DFT results

r²SCAN + SOC gives NaAs (sodium arsenide) (#14) a spin-orbit-induced spin splitting in the valence band of 0.00 meV, a linear-in-k valence-band spin-splitting parameter of 0.00 eV Å, a conduction-electron spin splitting of 0.00 meV and a spin-splitting strength α in the conduction band of 0.00 eV Å. r²SCAN + SOC predicts that MgAs4 (magnesium arsenide) (#14) has a spin-orbit-induced spin splitting in the valence band of 0.00 meV, a linear-in-k valence-band spin-splitting parameter of 0.00 eV Å, a conduction-electron spin splitting of 0.00 meV and a spin-splitting strength α in the conduction band of 0.00 eV Å. r²SCAN + SOC predicts that K2Tl3NpS6 (potassium thallium neptunium sulfide) (#12) has a spin-orbit-induced spin splitting in the valence band of 0.00 meV, a linear-in-k valence-band spin-splitting parameter of 0.00 eV Å, a conduction-electron spin splitting of 0.00 meV and a spin-splitting strength α in the conduction band of 0.00 eV Å. r²SCAN + SOC predicts that C14H15ClO2S (#2) has a spin-orbit-induced spin splitting in the valence band of 0.00 meV, a linear-in-k valence-band spin-splitting parameter of 0.00 eV Å, a conduction-electron spin splitting of 0.00 meV and a spin-splitting strength α in the conduction band of 0.00 eV Å. r²SCAN + SOC gives K2SnO2 (potassium tin oxide) (#19) a spin-orbit-induced spin splitting in the valence band of 0.00 meV, a linear-in-k valence-band spin-splitting parameter of 0.06 eV Å, a conduction-electron spin splitting of 9 meV and a spin-splitting strength α in the conduction band of 0.10 eV Å. r²SCAN + SOC gives ordered TlYTe1.5S0.5 (#156) a spin-orbit-induced spin splitting in the valence band of 0.00 meV, a linear-in-k valence-band spin-splitting parameter of 0.07 eV Å and a conduction-electron spin splitting of 220 meV. r²SCAN + SOC predicts that C9H8Br2O3 (#4) has a spin-orbit-induced spin splitting in the valence band of 6 meV, a linear-in-k valence-band spin-splitting parameter of 0.06 eV Å and a conduction-electron spin splitting of 0.00 meV. r²SCAN + SOC predicts that C24H32CdN4O14S2 (#2) has a spin-orbit-induced spin splitting in the valence band of 0.00 meV, a linear-in-k valence-band spin-splitting parameter of 0.00 eV Å, a conduction-electron spin splitting of 0.00 meV and a spin-splitting strength α in the conduction band of 0.00 eV Å.